Computed values

ScMn2Pd9 in P4/mmm by r2SCAN => density 10.17 g/cm³, energy above competing phases 5 meV/atom, cohesive energy 4.48 eV/atom, states at Fermi level 0.71 per eV per atom
AlSi8As in R3m, No. 160 by HSE06 with spin-orbit coupling where it matters, over all directions => mean electron mass 0.36 electron masses
MgSb2I2 in R3m, temperature: 600, bands: hse06, carriers: electrons, doping: 19 by r2SCAN's bands fitted to HSE06's (with spin-orbit coupling) => band gap of the bands used, in HSE06 with spin-orbit coupling 1.34 eV
(100)-oriented NiBa4P2 surface in I-42d, No. 122, NSP calculation by r2SCAN => surface energy 0.53 J/m²